DFT results

r2SCAN+D3(BJ) run on WSeTe [P-6m2], Bi substituting for W (BiW) (next to 6 Te), substitution level 1/8 finished: unit-cell parameter a = 3.428 Å, c-axis length = 14.40 Å, average distance from the dopant site to its 6 nearest neighbors = 3.026 Å, ΔV_atom/V_atom = 6.249 %
PBEsol run on delta-WN [P-6m2] finished: unit-cell parameter a = 2.839 Å, c-axis length = 2.881 Å, mass per unit volume = 16.33 g/cm3, mean NN distance = 2.182 Å, smallest interatomic separation = 2.182 Å; vs experimental value: a = 2.9 Å (hP2), density 15940 kg/m³ (hexagonal)
PBEsol run on MgCdSn2O6 [R3], Al substituting for Sn (AlSn) (site 2 of 2), 12.5% Al substitution finished: unit-cell parameter a = 5.352 Å, c-axis length = 14.37 Å, average distance from the dopant site to its 6 nearest neighbors = 1.956 Å, ΔV_atom/V_atom = -2.089 %
PBE+D3(BJ) run on In4Te2SeS [P3m1] finished: unit-cell parameter a = 4.161 Å, c-axis length = 16.77 Å